Formula	Space group	System	Method	Remark	Average electron effective mass [m_0]
ScAlO3	Cm	on the lattice of ScGaO3	DFT (PBE)	doubtful	1.16
ordered Ba0.5Ca0.5ZrO3	P4/mmm	with the lattice vectors of SrCaZr2O6	SCAN	-	0.51